DFT results

compound; space group; case; theory; result
HfZr2WN4; P2/m; -; PET-OMat-S (machine-learned potential); ΔE_f -1.34 eV/atom
tetragonal Ba2BeN2; I4/mmm, tetragonal; ε_[100] = +0.75%, uniaxial; revTPSS; average volume per atom 20.4 A^3/atom